Computed values

CsRbZn2P2 (P-3m1)
functional: LDA
orientationally averaged effective hole mass (harmonic average): 0.151 mₑ

SiP (R3m), sheet, 2 layers
functional: r2SCAN
orientationally averaged effective hole mass (harmonic average): 3.861 mₑ

InGa3TeSe2S (Pm)
functional: rev-vdW-DF2
orientationally averaged effective hole mass (harmonic average): 0.172 mₑ
Voigt–Reuss–Hill shear modulus: 14.26 GPa
isotropic Young's modulus in the Voigt–Reuss–Hill (VRH) scheme: 36.07 GPa
highest phonon frequency at q = 0 for the cell used in the calculation: 300.3 cm-1
enthalpy of mixing ΔH_mix from the Pm end members In4TeSe2S and Ga4TeSe2S: 25.31 meV per atom
ν (Hill average): 0.265

CsBrF6 (R-3)
functional: PBEsol
remark: doubtful
orientationally averaged effective hole mass (harmonic average): 3.861 mₑ